Computed values

B2GP-PLYP-D3(BJ)//ωB97X-D3(BJ) run on gas-phase dissociative ionization e⁻ + TiMeCl2 → TiMeCl⁺ + Cl + 2 e⁻ (remark: not checked against measurements) finished: thermodynamic energy threshold E_thr at 0 K = 12.17 eV
B2GP-PLYP-D3(BJ)//ωB97X-D3(BJ) run on gas-phase electron-impact dissociative ionization e + C₂F₂ → CF⁺ + CF + 2e, parent molecule: difluoroacetylene (remark: this method's mean absolute error is over its lab check's limit) finished: thermodynamic energy threshold E_thr at 0 K = 14.16 eV
PBE0-D3(BJ)//ωB97X-D3(BJ) run on gas-phase dissociative ionization e⁻ + Zn(CH2Ph)Cl → ZnCl⁺ + CH2Ph + 2 e⁻ (remark: not checked against measurements) finished: thermodynamic energy threshold E_thr at 0 K = 11.48 eV
r2SCAN-D4//ωB97X-D3(BJ) run on dissociative ionization of gaseous RhH(PF₃)₂ into Rh(PF₃)₂ + H⁺ + 2 e⁻ by electron impact (remark: not checked against measurements) finished: thermodynamic energy threshold E_thr at 0 K = 16.36 eV